Calculated properties

PBEsol ΔSCF on r²SCAN+rVV10 geometries gives a surface In atom (bonded to 3 P, and to S of the adsorbate; 0.5 Å below the adsorbate-free surface's top heavy atom) beside intact adsorbed H2S on bare InP(110) (coverage 0.68 per nm²) (remark: its lab check passed, but had no case like this) an In 3d5/2 binding energy shift relative to the substrate peak of 0.08 eV.

RPBE ΔSCF on r²SCAN+rVV10 geometries predicts that an In atom (in C2H6In; bonded to 2 C, and to 2 O of the surface) of the adsorbed product of the step InMe3 → InMe2* + Me* on Mo(110)-(2×1) with 0.5 ML of O in threefold hollow sites (coverage 0.89 per nm²) (remark: not checked against measurements; the product may have lower forms) has a work-function-corrected In 3d5/2 core-level shift relative to In bonded to 3 C in gaseous InMe3 (adsorbate-free surface Φ added) of -0.36 eV.

PBEsol ΔSCF on r²SCAN+rVV10 geometries predicts that an In atom (bonded to Cl, and to Si of the surface) of intact adsorbed InCl3 on bare NiSi(010), in the setting Pnma, whose b is the shortest axis (coverage 0.89 per nm²) (remark: not checked against measurements; the thin slab distorts; the surface is metastable, as it has a lower form; partly dissociated, with a bond stretched by over 18%; at best metastable, as a reacted form is lower) has an In 3d5/2 BE shift from In with 3 bonded Cl neighbors in InCl3 vapor (WF of the adsorbate-free surface added) of -4.09 eV.

PBEsol ΔSCF on r²SCAN+rVV10 geometries gives a surface In atom (bonded to 5 O, and to N of the adsorbate; 1.1 Å below the adsorbate-free surface's top heavy atom; one of 2 alike) beside the adsorbed product of the step O-H* + Sn(NMe2)4 → O-Sn(NMe2)3* + HNMe2 on hydroxylated (111)-oriented slab of bixbyite In2O3 with 3.4 bridged OH groups per nm² (coverage 0.56 per nm²) (remark: its lab check passed, but had no case like this; the product may have lower forms) an In 3d5/2 binding energy shift relative to the substrate peak of -0.09 eV.